{"compound": "TiN", "space_group": "Fm-3m", "system": "cleavage through a sheet of V on Ti sites in the (100) plane, 2.79 V per nm² or 1 per 4 primitive cells of the plane, neutral cell, cut between atomic planes 2.12 Å apart, with Ti and N outermost on both sides, with V on the relaxed surface after cleaving", "method": "r2SCAN meta-GGA", "electron work function (of the face with V) [eV]": 2.8}
{"compound": "tetragonal BaTiO3", "space_group": "P4mm", "system": "Si on O's site, on the 1b site with 2 Ti neighbours at a mean 2.05 Å, with the pure elements as reservoirs", "method": "HSE06 hybrid DFT", "remark": "the perfect host is probably unstable at 0 K; a lower state may be missing; an unsure finite-size correction; not checked against measurements", "defect formation energy E^f for a mid-gap Fermi level [eV]": 0.79, "favored charge state for the Fermi level at the gap center [e]": 6, "defect formation energy ΔH_D,q (q = +6, E_F = E_V) [eV]": -9.25}
{"compound": "the reaction Ru(C6H6)(tmm)* → Ru(cyclo[CCHCHCHCHCH])(tmm)* + H* on Ru(0001) precovered with 10.1 H per nm²", "system": "1.59 nm² cell, tmm: trimethylenemethane", "method": "RPBE//rev-vdW-DF2", "remark": "the barrier may be too high, as the path starts above the reactants' lowest state; the search may have missed a lower arrangement of the layer; the reactant is unbound in this method, so this means little", "forward barrier E_a,fwd, referenced to the adsorbed reactant [eV]": 0.50}
{"compound": "2H-MoS2 (P63/mmc) with Nb on 3.12% of the Mo sites (5.8×10²⁰ cm⁻³)", "system": "bulk layered crystal, periodic array of neutral dopants, at the undoped r2SCAN+rVV10 lattice, no spin-orbit coupling", "method": "r²SCAN on r²SCAN+rVV10 geometries", "remark": "not checked against measurements", "calculated undoped host band gap [eV]": 1.030}
{"compound": "W", "space_group": "Im-3m", "system": "randomly placed Ti atoms on W sites, 6.0 per 100 lattice sites", "method": "DFT (PBEsol)", "g(E_F), electronic density of states per atom at the Fermi level [states/(eV atom)]": 0.39}
{"compound": "reaction Ru(acac)2(CO)2* → Ru(CH3C(O)CC(CH3)O)(acac)(CO)2* + H* on Al-terminated RuAl(100)", "system": "acac: acetylacetonate", "method": "optB88-vdW//rev-vdW-DF2", "remark": "the same calculation in rev-vdW-DF2 missed its lab check; the barrier may be far too high, as the path may not begin at the reactant's lowest pose", "forward barrier E_a,fwd, referenced to the adsorbed reactant [eV]": 1.50}
{"compound": "gaseous SnH(NH2)3", "system": "name: triamidohydridotin", "method": "G0W0@ωB97X-D3(BJ)//ωB97X-D3(BJ)", "remark": "not checked against measurements", "vertical ionization energy from occupied level 2 (counted from the HOMO, degenerate levels as one) [eV]": 9.7, "vertical ionization energy from occupied level 3 (counted from the HOMO, degenerate levels as one) [eV]": 10.5, "vertical ionization energy from occupied level 4 (counted from the HOMO, degenerate levels as one) [eV]": 12.0, "vertical ionization energy from occupied level 5 (counted from the HOMO, degenerate levels as one) [eV]": 12.9, "vertical ionization energy from occupied level 6 (counted from the HOMO, degenerate levels as one) [eV]": 13.3, "vertical ionization energy from occupied level 7 (counted from the HOMO, degenerate levels as one) [eV]": 16.2}
{"compound": "gaseous Ge(OH)(hfac)", "system": "name: (hexafluoroacetylacetonato)(hydroxo)germanium", "method": "G0W0@ωB97X-D3(BJ)//ωB97X-D3(BJ)", "remark": "not checked against measurements", "vertical ionization energy from occupied level 24 (counted from the HOMO, degenerate levels as one) [eV]": 26.1, "vertical ionization energy from occupied level 25 (counted from the HOMO, degenerate levels as one) [eV]": 30.6, "vertical ionization energy from occupied level 26 (counted from the HOMO, degenerate levels as one) [eV]": 33.3, "vertical ionization energy from occupied level 27 (counted from the HOMO, degenerate levels as one) [eV]": 38.6}
{"compound": "Gd-substituted CaTiO3 perovskite (2 Gd replacing Ca, 1 Ca vacancy, 8-f.u. cell)", "system": "lowest arrangement found, stress-free, space group Pm, pseudocubic axes a ≤ b ≤ c", "method": "DFT (PBEsol)", "remark": "not checked against measurements", "lattice parameter along the a axis [Å]": 3.795, "unit-cell dimension b [Å]": 3.799, "lattice constant c [Å]": 3.817, "V_cell/Z [Å3]": 55.02}
{"compound": "2H-WS2 (P63/mmc) with Os on 4.17% of the W sites (7.7×10²⁰ cm⁻³)", "system": "bulk layered crystal, periodic array of neutral dopants, at the undoped r2SCAN+rVV10 lattice, site symmetry mm2, no spin-orbit coupling", "method": "LAK on r²SCAN+rVV10 geometries", "remark": "not checked against measurements; the valence band edge is ill-defined", "mean energy of the Os d level in the conduction band relative to the VBM [eV]": 1.39, "E_bottom(Os d level in CB) − E_V [eV]": 1.11, "energy above the valence band edge of the top of the Os d level in the conduction band [eV]": 1.57, "degree of filling of the Os d-derived band lying in the conduction band [%]": 0.0, "projection of the conduction-band Os d level onto the Os atom [%]": 35}
{"compound": "H-terminated Si(100)-(2×1) (one H per dimer atom)", "system": "band of the symmetric stretch of H bonded to two B (the higher in wavenumber of 2 such; one mode per cell) at the reacting site after the step Si-H* + B2H6 → Si-B2H5* + H2, 1.2 nm² cell", "method": "r²SCAN+rVV10", "remark": "not checked against measurements; the product may have lower forms", "infrared intensity per cell for polarization perpendicular to the surface [km/mol]": 0.0}
{"compound": "elementary step Al(N(CH3)2)3(ads) → Al(N(CH3)2)2(ads) + N(CH3)2(ads) on I-precovered Al3Sc(111) (mixed Al–Sc termination, 5.4 I nm⁻²)", "system": "2.03 nm² cell", "method": "rev-vdW-DF2", "remark": "this method missed its lab check on clean surfaces' barriers; the surface itself rearranges", "forward barrier E_a,fwd, referenced to the adsorbed reactant [eV]": 1.05}
{"compound": "originally bare ZrN(100) in which 7.2 N per nm² were replaced by 3 F apiece", "system": "reaction N(surface) + 3/2 F2(g) → 3 F(surface) + 1/2 N2(g), 0.84 nm² cell", "method": "RPBE//r²SCAN+rVV10", "remark": "not checked against measurements; a rebuilt layer, which a real surface needn't reach", "mean reaction energy between zero coverage and this coverage [eV]": -10.34}
{"compound": "amorphous In-Ga-Zn oxide (In:Ga:Zn = 2:3:1)", "system": "O atom (bonded to 2 In and 1 Ga at 1.80 to 2.21 Å), defect-free, quenched sample 6", "method": "LAK on r²SCAN geometries", "remark": "such values missed their lab check; a learned potential made the glass", "oxygen-17 quadrupolar coupling C_Q [MHz]": 4.65}
{"compound": "Mo(NH3)(PF3)_ads → Mo(NH3)_ads + PF3_ads on Mo2N(001) (β phase, Mo/N surface termination)", "method": "harmonic transition-state theory on RPBE//rev-vdW-DF2", "remark": "only an estimate, as no saddle converged", "log10 of the forward rate constant in s⁻¹ at 200 °C": 11.9, "log10 of the forward rate constant in s⁻¹ at 300 °C": 11.9, "log10 of the forward rate constant in s⁻¹ at 400 °C": 12.0, "log10 of the backward rate constant in site⁻¹ s⁻¹ at 300 °C and unit coverages": 10.5}
{"compound": "bond scission of adsorbed CH3C(O)CHCHCHCH that gives CH2C(O)CHCHCHCH* and H* on platinum (111)", "method": "harmonic transition-state theory on RPBE//rev-vdW-DF2", "log10 of the forward rate constant in s⁻¹ at 200 °C": 1.9, "log10 of the forward rate constant in s⁻¹ at 300 °C": 3.7, "log10 of the forward rate constant in s⁻¹ at 400 °C": 4.9, "log10 of the backward rate constant in site⁻¹ s⁻¹ at 300 °C and unit coverages": 5.0}
{"compound": "diffusion of the pair of substitutional Ru and a vacancy on Ni sites along the (011) twin boundary in MnP-type NiSi", "method": "RPBE", "remark": "not checked against measurements", "migration energy barrier in the [100] direction [eV]": 2.39, "migration energy barrier in the [01-1] direction [eV]": 2.39, "lowest-direction migration energy relative to bulk [eV]": -0.24, "migration barrier in the easiest direction minus the bulk's, plus the segregation energy [eV]": -0.51}
{"compound": "molybdenum carbide MoC", "space_group": "P-6m2", "system": "Re dissolved, rich limits set by the pure elements or spontaneous vacancies, ignoring other compounds", "method": "PBEsol on r²SCAN geometries", "remark": "the same calculation in r2SCAN missed its lab check; this route is in doubt", "Q (V_Mo mechanism, equilibrium, Mo-rich, from the most stable site) [eV]": 9.70, "equilibrium activation energy for diffusion by the Mo vacancy mechanism, relative to its most stable site (C-rich limit) [eV]": 9.25}
{"compound": "niobium carbide NbC", "space_group": "Fm-3m", "system": "Nb-site Hf (Hf_Nb), rich limits set by the pure elements or spontaneous vacancies, ignoring other compounds", "method": "r2SCAN meta-GGA", "remark": "not checked against measurements", "solution energy of Hf under Nb-rich conditions, relative to bulk Hf [eV]": -2.28, "solution energy of Hf under C-rich conditions, relative to bulk Hf [eV]": -2.35}
{"compound": "CH3NH2* dissociation to CH3* + NH2* on Mo5Si3(110)-Si", "method": "harmonic transition-state theory on optB88-vdW//rev-vdW-DF2", "remark": "the same calculation in rev-vdW-DF2 missed its lab check on barriers; only an estimate, as no saddle converged", "log10 of the forward rate constant in s⁻¹ at 200 °C": -0.9, "log10 of the forward rate constant in s⁻¹ at 300 °C": 1.6, "log10 of the forward rate constant in s⁻¹ at 400 °C": 3.4, "log10 of the backward rate constant in site⁻¹ s⁻¹ at 300 °C and unit coverages": -8.0, "reactive sticking coefficient at 300 °C (log10)": -6.0}
{"compound": "Si dangling bond with three O back-bonds plus an added Br atom near the interface between SiO2 and Si(110)", "system": "4.3 Å into the amorphous SiO2 from interface 2", "method": "r2SCAN meta-GGA", "remark": "one site in one model; the site was built around H, so may be tight; a lower structure may be missing; not checked against measurements", "Br binding energy at fixed charge state q = 0 (free-atom reference, positive = bound) [eV]": 3.96, "E_bind (isolated Br atom reference, E_F = E_VBM(Si), > 0 if bound) [eV]": 3.42, "Br detachment energy to a free atom (electron chemical potential at Si midgap, positive if bound) [eV]": 3.80, "E_bind (isolated Br atom reference, E_F = E_CBM(Si), > 0 if bound) [eV]": 3.96}
{"compound": "one molecule of NO on a pristine free-standing double layer of hexagonal SiO2", "system": "in its well within the opening", "method": "r²SCAN+rVV10", "Δr_O, mean in-plane displacement of the nearest O atoms away from the guest [Å]": 0.01, "Δr_Si, mean in-plane displacement of the nearest Si atoms away from the guest [Å]": 0.00}
{"compound": "4H-SiC", "system": "Si antisite on the C site neighboring Si-site vanadium, 4H polytype, charge +3, Cs symmetry, local vibrational mode: the 2nd highest of 4, mostly of atoms other than the defect's Si, in a phonon gap", "method": "r2SCAN meta-GGA", "remark": "its lab check passed, but had no case like this", "harmonic wavenumber ν̃ [1/cm]": 695}
{"compound": "aluminum nitride AlN", "system": "Ca–Ca complex (Ca_Al–Ca_Al), charge 0, spin 1, about C1 symmetry", "method": "DD-PBE0 on HSE06 geometries", "total spin population on the Al atoms [electrons]": -0.01, "total spin population on the Ca atoms [electrons]": 0.10, "total spin population on the N atoms [electrons]": 1.91}
{"compound": "Co impurity in a Σ3 [1-10](112) symmetric tilt boundary of FCC Rh", "system": "substituting for Rh, 2.83 solute atoms per nm²", "method": "PBEsol + Landauer transport", "remark": "the same calculation in r2SCAN missed its lab check on pure metals' clean boundaries; the functionals differ widely on the added resistance; what a magnetic solute adds depends strongly on the functional; may not be converged", "added area-specific resistance vs. the undoped boundary [fΩ m²]": 0.040, "ASR (area-specific resistance) [fΩ m²]": 0.425, "average electron reflection coefficient [%]": 49.5, "ballistic Landauer conductance per unit area [×10¹⁵ S/m²]": 1.163}
{"compound": "the reaction Zr(CH3CH(CH2)CH3)F3* → Zr(CH3C(CH2)CH3)F3* + H* on Al-terminated D023-ZrAl3(110)", "method": "r²SCAN+rVV10//rev-vdW-DF2", "remark": "the same calculation in rev-vdW-DF2 missed its lab check; the barrier may be too low, as DFT didn't follow the whole path", "forward barrier E_a,fwd, referenced to the adsorbed reactant [eV]": 0.41}
{"compound": "hydroxylated tetragonal SrTiO3(001), SrO-ended, with 3.3 OH that bridge two Sr and 3.3 lattice OH per nm²", "system": "etch step *Ti + *OH + HF(g) + NH3(g) → *Ti-F + H2O(g) + NH3(g) (HF turning OH into H2O, with NH3 as the proton's relay, with its F going to Ti), 1.21 nm² cell", "method": "ωB97M-V//r²SCAN+rVV10", "remark": "not checked against measurements; a better way to the gas may need less; the surface is metastable, as it has a lower form", "E_des,total (both gaseous products) [eV]": 1.40}
{"compound": "surface-hydroxylated m-ZrO2(-111) (4.5 OH_br/nm²)", "system": "C atom (bonded to H and 2 C; one of 3 alike) of intact adsorbed HfCp(NMe2)3, coverage 0.75 per nm²", "method": "PBEsol ΔSCF on r²SCAN+rVV10 geometries", "remark": "its lab check passed, but had no case like this; partly dissociated, with a bond stretched by over 18%; at best metastable, as a reacted form is lower; a bond of the surface opens", "C 1s binding energy (referenced to the vacuum level of the adsorbate-free surface, calibrated to one measured line) [eV]": 288.35}
{"compound": "gaseous SnH3I", "system": "name: trihydridoiodotin", "method": "binary-encounter-Bethe (BEB) theory on G0W0 levels//ωB97X-D3(BJ)", "remark": "not checked against measurements", "electron collisional ionisation rate coefficient in a Maxwellian plasma with kT_e = 2 eV [m³/s]": 5.2e-16, "electron collisional ionisation rate coefficient in a Maxwellian plasma with kT_e = 3 eV [m³/s]": 3.9e-15, "electron collisional ionisation rate coefficient in a Maxwellian plasma with kT_e = 5 eV [m³/s]": 2.2e-14, "electron collisional ionisation rate coefficient in a Maxwellian plasma with kT_e = 10 eV [m³/s]": 9.9e-14}
{"compound": "wurtzite-phase ZnO (0001) layer between two grounded N-terminated TiN (111) contacts", "system": "8 cation planes thick, rock-salt TiN strained to fit the film, single domain, at the interface that the polarization points away from", "method": "r²SCAN+rVV10", "remark": "not checked against measurements; an electrode reconstructed; an interface reacted; the film reconstructed here", "2D density of Zn(film)···N(electrode) close contacts [per nm²]": 1.6, "minimum distance between Zn in the film and N in the electrode [Å]": 1.93, "average Zn–N contact length (Zn in the film, N in the electrode) [Å]": 1.93, "2D density of Zn(film)···Ti(electrode) close contacts [per nm²]": 9.5, "minimum distance between Zn in the film and Ti in the electrode [Å]": 2.77, "average Zn–Ti contact length (Zn in the film, Ti in the electrode) [Å]": 2.96}
{"compound": "Ti-site Au in amorphous Ti35Al15N50", "system": "mean over sites", "method": "r2SCAN meta-GGA", "remark": "not checked against measurements; a learned potential made the glass; sites were chosen for an easy hop of the host's atom", "jump barrier into an adjacent titanium vacancy [eV]": 0.71}
{"compound": "F/H-terminated GaN(10-10) (F on every top Ga, H on every top N) in which 3.0 N nm⁻² have each been exchanged for 3 F", "system": "0.99 nm² cell", "method": "r²SCAN+rVV10", "remark": "a rebuilt layer, which a real surface needn't reach", "number of back bonds broken in the simulation cell": 1}